- tetragonal Al2 Ba1 P2 Rh4 (space group I4/mmm): r2SCAN mean atomic volume 17.0 Å^3/atom
- dimer-reconstructed surface with NC–Si–NH–Si(CH<sub>2</sub>)(O)–F units at an applied strain of −1%: PBE steric and strain contribution to the energy 1.71 eV per dimer, ionisation energy I 6.15 eV
- hexagonal Ce1 Cu1 Ni4 (space group P-6m2), (10-10)-oriented surface: RPBE E<sub>ads</sub>(N) from RPBE -1.28 eV
- BaIrP (space group P213), (210) surface: r²SCAN+rVV10 γ<sub>surf</sub> 1.17 J/m2